Calculated properties

formula, theory, remark, result
Ca₇Ti₂Mg metallic glass, DFT-r2SCAN, a learned potential made the glass, density 1.842 g/cm³; mean coordination 12.3; mean bond length 3.677 Å; formation energy 0.156 eV/atom
"amorphous arsenic-tellurium-selenium (25 at.% As, 15 at.% Te and 60 at.% Se)", r²SCAN with HSE06's shift, a learned potential made the glass, refractive index at 1550 nm 3.240